Task: estimate the HSE06 (relaxed in HSE06) + transition-state theory with r2SCAN prefactors result for V_O in a-InGaZnO$_{4}$ (mean value over samples) (remark: a learned potential made the glass; not checked against measurements).
Answer: log10(D [cm²/s]) (q = +2, T = 100 °C) -19.9, log10(D [cm²/s]) (q = +2, T = 200 °C) -15.9, log10(D [cm²/s]) (q = +2, T = 300 °C) -13.4 and log10(D [cm²/s]) (q = +2, T = 400 °C) -11.6